Simulation summary

crystal	symmetry	case	theory	remark	result
aluminum nitride AlN	-	vanadium substituting for aluminum, spin state with total moment 0 μB for defect charge +2 and 1 μB for defect charge +1	hybrid DFT (HSE06)	such energies were too low in their lab check	vertical PL energy, conduction band electron captured by the defect at q = +2 3.45 eV; vertical optical transition energy for electron ionization at q = +1 5.03 eV; vertical emission energy for radiative hole capture at charge state +1 0.56 eV; vertical absorption energy for exciting a valence band electron to the defect at charge +2 2.14 eV
alpha-quartz SiO2	P3221	(P_Si–Mg_Si) defect complex, spin state with total moment 1 μB for defect charge 0 and 0 μB for defect charge -1	DD-r2SCAN	such values missed their lab check	vertical PL energy, conduction band electron captured by the defect at q = 0 4.82 eV; vertical optical transition energy for electron ionization at q = -1 8.07 eV; vertical emission energy for radiative hole capture at charge state -1 2.51 eV; vertical absorption energy for exciting a valence band electron to the defect at charge 0 5.76 eV
4H-SiC	P63mc	pair made of vanadium substituting for silicon and scandium substituting for silicon, both on k sites of Si, spin moment 1 μB in charge state +1 and 0 μB in charge state 0, metastable in charge state 0	DFT (r2SCAN)	one charge would lose its carrier to a band; such energies were too low in their lab check	vertical PL energy, conduction band electron captured by the defect at q = +1 2.43 eV; vertical absorption energy for exciting a valence band electron to the defect at charge +1 0.18 eV
zinc blende Si0.5Ge0.5	F-43m	(v_Si–P_Si) defect complex, ordered alloy, total magnetic moment 1 μB for q = 0 and 2 μB for q = -1	hybrid DFT (HSE06)	the spin is unsure; the same atoms are lower as another defect; such energies were too low in their lab check	vertical PL energy, conduction band electron captured by the defect at q = 0 0.46 eV; vertical optical transition energy for electron ionization at q = -1 0.71 eV; vertical emission energy for radiative hole capture at charge state -1 0.38 eV; vertical absorption energy for exciting a valence band electron to the defect at charge 0 0.63 eV
gallium arsenide GaAs	-	(v_As–Be_Ga) defect complex, magnetic moment 1 μB in charge state +1 and 0 μB in charge state 0, metastable configuration in charge states +1 and 0	HISS	one charge is never the lowest (negative U); such values missed their lab check	vertical PL energy, conduction band electron captured by the defect at q = +1 0.59 eV; vertical absorption energy for exciting a valence band electron to the defect at charge +1 1.13 eV
rutile GeO2	-	point defect Ni_Ge, spin state with total moment 1 μB for defect charge -1 and 2 μB for defect charge -2	hybrid DFT (HSE06)	such energies were too low in their lab check	vertical PL energy, conduction band electron captured by the defect at q = -1 0.48 eV; vertical optical transition energy for electron ionization at q = -2 2.61 eV; vertical emission energy for radiative hole capture at charge state -2 1.16 eV; vertical absorption energy for exciting a valence band electron to the defect at charge -1 3.29 eV
monoclinic HfO2	-	(N_i–Ti_Hf) defect complex, total magnetization (μB): 0 for q = -1, 1 for q = -2, metastable minimum for q = -1	HISS	one charge is never the lowest (negative U); the host also self-traps holes; such values missed their lab check	vertical emission energy for radiative hole capture at charge state -2 3.22 eV; vertical absorption energy for exciting a valence band electron to the defect at charge -1 5.27 eV
tetragonal TiSrO3	-	point defect Cr_Ti, spin state with total moment 0 μB for defect charge +2 and 1 μB for defect charge +1	hybrid DFT (HSE06)	the same atoms are lower as another defect; depends on the cell's size; may include a distortion of the host itself; such energies were too low in their lab check	vertical PL energy, conduction band electron captured by the defect at q = +2 1.78 eV; vertical absorption energy for exciting a valence band electron to the defect at charge +2 1.58 eV
magnesium oxide MgO	-	point defect v_O, spin state with total moment 0 μB for defect charge +2 and 1 μB for defect charge +1	DFT (r2SCAN)	such energies were too low in their lab check	vertical PL energy, conduction band electron captured by the defect at q = +2 2.70 eV; vertical optical transition energy for electron ionization at q = +1 5.10 eV; vertical emission energy for radiative hole capture at charge state +1 0.59 eV; vertical absorption energy for exciting a valence band electron to the defect at charge +2 2.99 eV
gallium nitride GaN	-	point defect Ta_i, total magnetization (μB): 1 for q = +2, 0 for q = +1, metastable minimum for q = +2	DD-r2SCAN	the same atoms are lower as another defect; such values missed their lab check	vertical PL energy, conduction band electron captured by the defect at q = +2 0.65 eV; vertical optical transition energy for electron ionization at q = +1 2.27 eV; vertical emission energy for radiative hole capture at charge state +1 1.42 eV; vertical absorption energy for exciting a valence band electron to the defect at charge +2 3.04 eV
Si	-	(Te_Si–S_Si) defect complex, spin state with total moment 1 μB for defect charge +1 and 0 μB for defect charge 0	hybrid DFT (HSE06)	depends on the cell's size; such energies were too low in their lab check	vertical PL energy, conduction band electron captured by the defect at q = +1 0.06 eV; vertical optical transition energy for electron ionization at q = 0 0.08 eV; vertical emission energy for radiative hole capture at charge state 0 1.05 eV; vertical absorption energy for exciting a valence band electron to the defect at charge +1 1.07 eV
hexagonal La2O3	P-3m1	Bi on La's site, net spin 1 μB at charge +1 and 0 μB at charge 0	hybrid DFT (HSE06)	one charge is never the lowest (negative U); the host also self-traps holes; such energies were too low in their lab check	vertical emission energy for radiative hole capture at charge state 0 0.07 eV; vertical absorption energy for exciting a valence band electron to the defect at charge +1 1.79 eV
C	Fd-3m	point defect Zn_C, spin state with total moment 2 μB for defect charge 0 and 1 μB for defect charge -1	DFT (r2SCAN)	the spin is unsure; such energies were too low in their lab check	vertical PL energy, conduction band electron captured by the defect at q = 0 2.69 eV; vertical optical transition energy for electron ionization at q = -1 2.93 eV; vertical emission energy for radiative hole capture at charge state -1 1.42 eV; vertical absorption energy for exciting a valence band electron to the defect at charge 0 1.66 eV
α-Al2O3	-	point defect Fe_i, total magnetization (μB): 2 for q = +2, 3 for q = +1, metastable minimum for q = +2	hybrid DFT (HSE06)	a lower electronic state was found; such energies were too low in their lab check	vertical PL energy, conduction band electron captured by the defect at q = +2 2.51 eV; vertical optical transition energy for electron ionization at q = +1 5.53 eV; vertical emission energy for radiative hole capture at charge state +1 2.58 eV; vertical absorption energy for exciting a valence band electron to the defect at charge +2 5.60 eV
HfSiO4	I41/amd	point defect Bi_Hf, spin state with total moment 0 μB for defect charge +1 and 1 μB for defect charge 0	hybrid DFT (HSE06)	such energies were too low in their lab check	vertical PL energy, conduction band electron captured by the defect at q = +1 4.26 eV; vertical optical transition energy for electron ionization at q = 0 6.37 eV; vertical emission energy for radiative hole capture at charge state 0 0.88 eV; vertical absorption energy for exciting a valence band electron to the defect at charge +1 2.98 eV
rutile TiO2	P42/mnm	Ir on Ti's site, net spin 2 μB at charge +3 and 3 μB at charge +2	DD-r2SCAN	the spin is unsure; depends on the cell's size; such values missed their lab check	vertical PL energy, conduction band electron captured by the defect at q = +3 2.41 eV